DFT results

- Ti2Al (P63/mmc, hexagonal), neutral vacant Ti site (11-fold site), 36-atom cell, Al-rich: GGA-PBEsol formation energy 1.36 eV
- Na2CaZn2O4 (C2/m), neutral Li interstitial, 27-atom cell, from the pure elements: GGA-PBEsol formation energy 0.23 eV
- Ti2FeCoSb2 (R3m, rhombohedral), neutral Sb on the Co site, 24-atom cell, from the pure elements: GGA-PBEsol formation energy 3.03 eV
- Mg6GaAl (P4/mmm, tetragonal), neutral Ga on the Al site, 64-atom cell, from the pure elements: GGA-PBEsol formation energy -0.37 eV